Formula; Case; Functional; Remark; Result
anatase TiO2(001) hydroxylated to 4.7 terminal OH groups/nm²; "surface O atom (bonded to Ti, and to Ti of the adsorbate; level with the adsorbate-free surface's top heavy atom) beside the adsorbed product of the step O-Ti(NMe2)3* + H2O → O-Ti(NMe2)2(OH)* + HNMe2 (earlier: Ti(NMe2)4 binds at O-H and loses NMe2 as HNMe2), θ = 0.78 nm⁻²"; PBEsol ΔSCF on r2SCAN+rVV10 geometries; "its lab check passed, but had no case like this; the real surface's full reconstruction is left out; the product may have lower forms"; "O 1s binding energy (referenced to the vacuum level of the adsorbate-free surface, calibrated to one measured line) 535.39 eV; ΔE_B(O 1s) relative to the substrate line -0.29 eV"
clean ruthenium (0001) surface; "RuO4 adsorbed on a full inhibitor layer of trimethoxy(propyl)silane (bound by Si(nPr)(OMe)3 → SiC6H15O3* + ½ H2; 1.9 per nm²), 1.57 nm² supercell"; optB88-vdW//r2SCAN+rVV10; "not checked against measurements; its electronic state is in doubt"; ΔE_ads for the molecularly adsorbed state (negative = stable) -3.25 eV